Formula; Symmetry; System; Functional; Remark; Result
4H-SiC; -; Ca incorporated on the Si sublattice, 4H polytype, charge -1, spin 1/2, on the quasi-cubic site of Si, about Cs symmetry, nucleus: C with 3 Si at 1.80 to 1.81 Å and 1 Ca at 2.23 Å, 3.76 Å from the atom with the most spin, mean of 2 alike; r2SCAN on HSE06 geometries; in a test radical the isotropic part was over 25% off the all-electron value; "isotropic ¹³C hyperfine coupling a 5.44 MHz; axial ¹³C hyperfine coupling b (A∥ = a + 2b) 4.90 MHz"
ZnO:Ce (P6_3mc, N_Ce = 8.8×10²⁰ cm⁻³, substitutional on 2.08% of the Zn sublattice); -; periodic neutral dopants, r2SCAN lattice of the undoped material, dopant site symmetry m, SOC not included; r²SCAN; "not checked against measurements; another form is close in energy, and other methods may prefer it; the relaxation didn't fully converge"; dopant scattering potential for electrons (rms matrix element times cell volume, between states 0.60 Å⁻¹ apart and 1.05 eV from the band edge) 38 eV Å³
an extra Ni atom in amorphous SnO2; -; mean over cells' lowest sites; r²SCAN; "not checked against measurements; a learned potential made the glass; charge or spin leaves the guest in some cells"; transition level above valence band (+3/+2) 0.61 eV
amorphous oxide with a metal composition of In:Ga:Zn = 3:2:1; -; 102 O atoms, defect-free quenched configuration #7; r²SCAN; "not checked against measurements; a learned potential made the glass"; "mean initial-state O 1s binding-energy shift (of the 5 bonded to 2 Ga and 1 Zn, relative to the mean of all) 0.12 eV; mean initial-state O 1s binding-energy shift (of the 20 bonded to 2 In and 1 Ga, relative to the mean of all) -0.21 eV; mean initial-state O 1s binding-energy shift (of the 8 bonded to 2 In and 2 Ga, relative to the mean of all) 0.24 eV; mean initial-state O 1s binding-energy shift (of the 10 bonded to 2 In, 1 Ga and 1 Zn, relative to the mean of all) 0.16 eV; mean initial-state O 1s binding-energy shift (of the 3 bonded to 2 In and 1 Zn, relative to the mean of all) -0.16 eV; mean initial-state O 1s binding-energy shift (of the 3 bonded to 2 In and 2 Zn, relative to the mean of all) 0.02 eV"
SiClI2* → SiI2* + Cl* on C49 TiSi2(021) (Si-terminated, a < c < b setting); -; -; harmonic transition-state theory on optB88-vdW//rev-vdW-DF2; "the same calculation in rev-vdW-DF2 missed its lab check on barriers; the surface itself rearranges; an adsorbate has partly split"; "log10 of the forward rate constant in s⁻¹ (200 °C) 7.8; log10 of the forward rate constant in s⁻¹ (300 °C) 8.7; log10 of the forward rate constant in s⁻¹ (400 °C) 9.4"
amorphous ternary oxide containing gallium and zinc in a mole ratio of 1 to 2; -; O atom (neighbours Ga at 1.85 Å (which has 4 O), Zn at 2.07 Å (5 O), Zn at 2.09 Å (4 O), Zn at 2.31 Å (5 O)), quenched sample no. 3, free of defects, convolved with a 1 eV broadening function, energies calibrated on the observed peak of ZnO; r2SCAN with a full core hole; "not checked against measurements; a learned potential made the glass"; "peak cross-section of the O K-edge absorption (1st of 2 peaks) 1.06 Mb; peak cross-section of the O K-edge absorption (2nd of 2 peaks) 0.59 Mb"
cubic C; No. 227; substitutional Pd impurity, charge -2, spin 1, about C3v symmetry, nucleus: C with 4 C at 1.54 to 1.57 Å, 2.91 Å from the atom with the most spin, mean of 6 alike; HSE06; -; "isotropic ¹³C hyperfine coupling a 6.31 MHz; axial ¹³C hyperfine coupling b (A∥ = a + 2b) 0.61 MHz; net spin on the atom (in its Voronoi cell) 0.012 electrons; net s spin on the atom (in its PAW sphere) 0.002 electrons; net p spin on the atom (in its PAW sphere) 0.005 electrons"
amorphous InGaZnO4; -; "In atom (neighbours O at 2.12, 2.26 and 2.49 Å; H at 1.88 Å; nearest metal Ga at 2.87 Å; 1.88 Å from the defect) with the most spin in its sphere at an O vacancy with one H 2.7 Å away (charge 0; as H on metal; the missing O was bonded to 1 In, 1 Ga and 1 Zn; the metals nearest to the vacant site are In at 2.0 Å, Zn at 2.1 Å, Zn at 2.3 Å, Zn at 3.1 Å and In at 3.2 Å)"; HSE06 on r2SCAN geometries; "a learned potential made the glass; the structure isn't a minimum in HSE06; it may ionize in a larger cell; this form is never the stable one in HSE06"; "net s spin on the atom (in its PAW sphere) 0.181 electrons; net p spin on the atom (in its PAW sphere) 0.062 electrons; net d spin on the atom (in its PAW sphere) 0.001 electrons"
perovskite BaTiO3 with 1 Bi and 1 K co-substituted on the Ba site in 8 formula units; -; most favorable arrangement found, cell and ions relaxed, space group Cm (No. 8), referred to pseudo-cubic axes a ≤ b ≤ c; PBEsol on r2SCAN+rVV10 geometries; "this method missed its lab check; functionals give different space groups"; "optical permittivity along a 6.24; optical permittivity along b 6.24; optical permittivity along c 5.49"
ordered Hf0.5Zr0.5O2; No. 7; complex of Si incorporated on the Hf sublattice and Si incorporated on the Hf sublattice, polar orthorhombic phase, Hf and Zr in alternate (001) planes, charge +1, spin 1/2, about C1 symmetry, nucleus: Zr with 7 O at 2.04 to 2.33 Å, 2.33 Å from the atom with the most spin; HSE06; "a lower, rearranged state exists; the isotropic part is numerically unsure by about 3 MHz; the isotropic part lacks core polarization"; "principal ⁹¹Zr hyperfine value (smallest in size) 6.33 MHz; principal ⁹¹Zr hyperfine value (middle in size) 6.87 MHz; principal ⁹¹Zr hyperfine value (largest in size) 7.75 MHz"
hexagonal Ta2AlC; No. 194; F at an interstitial site, in equilibrium with HF and H2 at 1 bar each, compound phases excluded; r²SCAN; not checked against measurements; "log10 of the solubility in F atoms per host atom (100 °C) -10.0; log10 of the solubility in F atoms per host atom (400 °C) -7.6; log10 of the solubility in F atoms per host atom (800 °C) -6.5"
amorphous oxide with a metal composition of In:Ga:Zn = 2:1:2; -; "O atom (neighbours Ga at 1.86 Å (which has 4 O), Zn at 2.00 Å (4 O), In at 2.19 Å (5 O), In at 2.57 Å (4 O); 2.23 Å from the defect) at an O vacancy (charge 0; the missing O was bonded to 2 In and 1 Ga; nearest metals In at 1.5 Å, In at 2.0 Å, Ga at 2.1 Å, Ga at 3.2 Å and Zn at 3.4 Å), 1 eV smearing, energy calibration from the experimental ZnO peak position"; r2SCAN with half a core hole; "not checked against measurements; a learned potential made the glass"; "peak cross-section of the O K-edge absorption (1st of 3 peaks) 1.14 Mb; peak cross-section of the O K-edge absorption (2nd of 3 peaks) 0.97 Mb; peak cross-section of the O K-edge absorption (3rd of 3 peaks) 0.81 Mb"
cubic Y2O3; Ia-3; Si on Y's site next to Si on Y's site, charge +2, on the Y site with 6 O at 2.25 to 2.33 Å; r²SCAN; such values missed their lab check; "initial-state O 1s binding-energy shift from the perfect crystal (one atom 1.5 Å from the defect's centre, the lower in value of 2 sorts there) 0.66 eV; initial-state O 1s binding-energy shift from the perfect crystal (one atom 1.5 Å from the defect's centre, the higher in value of 2 sorts there) 0.72 eV; initial-state O 1s binding-energy shift from the perfect crystal (mean over 2 atoms 2.5 Å from the defect's centre, the lower in value of 2 sorts there) 1.00 eV; initial-state O 1s binding-energy shift from the perfect crystal (one atom 2.5 Å from the defect's centre, the higher in value of 2 sorts there) 1.06 eV; initial-state O 1s binding-energy shift from the perfect crystal (one atom 2.6 Å from the defect's centre) 1.24 eV; initial-state O 1s binding-energy shift from the perfect crystal (one atom 3.5 Å from the defect's centre, the 3rd highest in value of 3 sorts there) -0.13 eV"
Ia-3 phase of In2O3 with sulfur incorporated at 2.08% of its oxygen sites (9.5×10²⁰ dopants per cm³); -; without spin-orbit coupling, periodic arrangement of neutral dopant atoms, undoped bulk r2SCAN cell dimensions; HSE06 on r2SCAN geometries; "this method missed its lab check; other states lie between the host-like edges"; calculated change in the band gap on doping (between the host-like band edges) 0.079 eV
bare Mo(110) slab; -; "N atom (in C2H6N; bonded to 2 C, and to 2 Mo of the surface) of reacted Ta(NMe2)5 (split into C8H24N4Ta (on Mo) and C2H6N (on Mo)), adsorption density 0.89 nm⁻²"; RPBE ΔSCF on r2SCAN+rVV10 geometries; "not checked against measurements; other products may be lower"; core-level N 1s binding-energy shift (relative to N bonded to 2 C and Ta in gaseous Ta(NMe2)5, a mean over 5 such atoms, after adding the adsorbate-free surface's work function) 0.14 eV
amorphous ternary oxide containing indium and gallium in a mole ratio of 2 to 1; -; O atom (bonded to 2 In and 1 Ga at 1.76 to 2.16 Å), defect-free quenched configuration #7; HSE06 on r2SCAN geometries; "such values missed their lab check; a learned potential made the glass; the sign means little, as η is near 1"; quadrupole coupling C_Q of ¹⁷O 5.80 MHz
SiCl4* → SiCl3* + Cl* step on ZrSi2(021) with Si termination and axes c < a < b; -; -; harmonic transition-state theory on RPBE//rev-vdW-DF2; DFT didn't follow the whole path; "log10 of the backward rate constant in s⁻¹ (300 °C, per site at unit coverages) -3.2; log10 of the reaction probability per collision from the gas (300 °C) -12.0"
Ga-site vacancy close to the interface of SiO2 on the polar GaN faces; -; interface 1: Ga-polar GaN(0001) against SiO2, site 0.6 Å into GaN with 3 N and 1 O neighbours; HSE06; one site in one model; "net spin moment (charge state +1) 0.00 μB; shortest distance across the vacancy, N-N (charge state +1) 1.09 Å"
rock salt PbSe; No. 225; Mg at an interstitial site; DD-RSH-CAM + a hydrogenic model with r2SCAN's band mass; "a lower state may be missing; spin-orbit coupling matters here, and is left out; this method missed its lab check"; "transition level above valence band (+2/+1) 0.54 eV; transition level below conduction band (+2/+1) 0.00 eV; transition level above valence band (+1/0) 0.54 eV; transition level below conduction band (+1/0) 0.00 eV"
gaseous Sc(OH)(OEt)2⁺; -; doublet, cation of: diethoxo(hydroxo)scandium; ωB97X-D3(BJ); -; "lowest Hirshfeld spin population on one ethoxo ligand 0.02; highest Hirshfeld spin population on one ethoxo ligand 0.96"
amorphous oxide with a metal composition of In:Ga:Zn = 1:3:6; -; H on metal at interstitial H (charge -1); LAK on r2SCAN geometries; "such values missed their lab check, which had only other elements; a learned potential made the glass; some sites include a lasting rearrangement of the glass; most sites probably have a lower form"; "size of the quadrupole coupling C_Q of ²H (mean over 32 sites) 0.061 MHz; size of the quadrupole coupling C_Q of ²H (lowest of 32 sites) 0.037 MHz; size of the quadrupole coupling C_Q of ²H (highest of 32 sites) 0.080 MHz; scatter (1σ) of the size of the quadrupole coupling C_Q of ²H (over 32 sites) 0.014 MHz; size of the quadrupole coupling C_Q of ²H (mean over the 6 sites where it's bonded to 1 Ga and 1 Zn) 0.062 MHz; size of the quadrupole coupling C_Q of ²H (mean over the 4 sites where it's bonded to 1 In and 1 Zn) 0.068 MHz"
Al(CH3)3 on Al/Co-terminated CoAl(110) with 6.6 preadsorbed CO per nm²; -; slab area 0.91 × 10⁻¹⁴ cm² per cell; optB88-vdW//rev-vdW-DF2; "the same calculation in rev-vdW-DF2 missed its lab check on clean surfaces; an adsorbed state may be short-lived"; adsorption energy (negative if bound) -0.75 eV
the gas-phase reaction Hf(CH3O)(MeCp)2(CH3) + Si(O)(OSiH3)2 → Hf(OSi(OSiH3)2(cyclo[C(CH3)CHCHCHCH]))(CH3O)(MeCp)(CH3); -; "second reactant: a molecular model of a silanone, which is an Si=O; surface modeled: silica"; PBE0-D3(BJ)//ωB97X-D3(BJ); not checked against measurements; activation enthalpy at 298 K (from separated reactants, singlet path) 12.2 kJ/mol
oxygen-vacancy–hydrogen complex near the interface of a-SiO2-capped β-Ga2O3(-201); -; 1.0 Å into β-Ga2O3 from interface 1; r²SCAN; "one site in one model; the passivant doesn't stay bonded at the defect; an unsure charge correction; its depth differs with its charge; not checked against measurements"; passivation reaction energy (negative if exothermic) exchanging atoms with H2 molecules (Fermi level at mid-gap of β-Ga2O3) -0.79 eV
vapor-phase oxidative addition (OA) step CoCl2 + Si2H6 → Co(SiH3)2Cl2; -; -; ωB97M-V on a saddle from the learned potential OrbMol-v2; "not checked against measurements; DFT didn't confirm this saddle"; transition-state electronic energy relative to the separated reactants (doublet path, step 2 of 2) 57.2 kJ/mol
orthorhombic IrSi; No. 62; vacancy-mediated Zn diffusion, Si sublattice, paired with V_Si, lattice parameters b < a < c; PBEsol on r2SCAN geometries; "not checked against measurements; activation energies built on it missed their lab check"; "migration barrier (along [010]) 0.98 eV; upper bound on the migration barrier (in all three dimensions) 1.72 eV; top of the highest hop in which the guest moves (above the lowest guest-vacancy pair) 0.53 eV"
gas-phase ion-pair formation e⁻ + MnCp(CO)2(PF3) → MnCp(CO)2⁺ + PF3⁻ + e⁻; -; -; ωB97M-V//ωB97X-D3(BJ); "not checked against measurements; the double hybrid and the other functionals disagree; a ground state's spin is unsure"; thermochemical threshold energy at 0 K 8.74 eV
F_O defect in a-In-Ga-Zn-O with a cation ratio of In:Ga:Zn = 3:1:1; -; O site, pre-defect bonds to In of 2.06/2.06/2.17 Å, EF = EC, vs. ½F2 and ½O2; HSE06; "a learned potential made the glass; not checked against measurements; one site in one model; it settled at another place or with other bonds; includes a lasting rearrangement of the glass"; formation energy (charge +1) -1.72 eV
α-cristobalite SiO2(101) slab terminated by 2.4 Me3SiO and 2.4 OH groups per nm² of surface; -; "Zn atom (in a molecule with no bond to the surface; bonded to 2 C) of intact adsorbed ZnEt2, adsorption density 0.61 nm⁻²"; HSE06 ΔSCF on r2SCAN+rVV10 geometries; "its lab check passed, but had no case like this; one of several forms of this termination; its calibration, in a metal, may not carry over"; core-level Zn 2p3/2 binding energy (from the vacuum level of the adsorbate-free surface, calibrated to one measured line) 1026.77 eV
Mg+W co-substituted GaN in the zinc blende structure (cation site fractions: Mg 12.5%, W 4.17%); -; zero stress, one Ga40Mg6W2N48 special quasirandom structure (SQS); PBEsol; not checked against measurements; lattice constant a 4.540 Å
bare β-Ga2O3(010); -; ordered monolayer of the phosphonic acid C12H27O3P (R-PO(OH)2 → RPO3H* + H*, R = dodecyl, H* on a surface anion), 2.91 × 10¹⁴ molecules/cm², 2 per cell; rev-vdW-DF2; "not checked against measurements; the uncoated surface has a lower, rebuilt form; protons moved, so the layer isn't quite the equation's product; includes a rearrangement of the surface"; "reaction energy per molecule (from the uncoated surface and the gas, negative if favourable) -4.62 eV; reaction energy per area (from the uncoated surface and the gas, negative if favourable) -13.4 eV/nm²"
a 3-layer stack of α-In2Se3-type In2S3 (fourfold side down) in AbBcA BcCaB CaAbC stacking; -; sites lettered from the bottom, anions in capitals; r2SCAN+rVV10; -; lattice constant (fixed at the lone layer's) 3.868 Å